Computed values

Task: estimate the MS2 result for IrSF in P3m1.
Answer: hole eff. mass (directional harmonic avg.) 1.079 m_e

Task: estimate the rVV10 result for Ba$_2$Cu$_2$O$_3$ in C2/m, No. 12 (remark: doubtful).
Answer: hole eff. mass (directional harmonic avg.) 3.564 m_e

Q: What does OFR2 give for CdPb$_2$SSe$_2$ in Imm2, No. 44 (remark: doubtful)?
A: The hole eff. mass (directional harmonic avg.) is 0.294 m_e.

Q: What does r2SCAN meta-GGA give for I$_2$Mg$_2$Se in P$\bar{3}$m1, No. 164?
A: The hole eff. mass (directional harmonic avg.) is 0.553 m_e.

Q: What does vdW-DF2 give for a free-standing 2D crystal of C$_2$F$_6$MgO$_6$S$_2$ in R$\bar{3}$, No. 148 (2 layers) (remark: doubtful)?
A: The hole eff. mass (directional harmonic avg.) is 6.329 m_e.

Task: estimate the DFT-LDA result for AgBaO$_6$SbSr in I$\bar{4}$, No. 82.
Answer: hole eff. mass (directional harmonic avg.) 1.626 m_e

Task: estimate the r2SCAN meta-GGA result for Br$_3$Ca$_2$Cl$_4$Cs$_4$I in Amm2, No. 38 (remark: doubtful).
Answer: hole eff. mass (directional harmonic avg.) 1.859 m_e

Task: estimate the GGA-PBEsol result for OSb$_2$Sr$_4$ in I4mm, No. 107.
Answer: hole eff. mass (directional harmonic avg.) 0.263 m_e, isotropic shear modulus μ (Hill approximation) 27.06 GPa, modulus of elasticity (Hill average) 66.90 GPa, elastic constant C$_{11}$ 92.92 GPa and elastic constant C$_{12}$ 21.63 GPa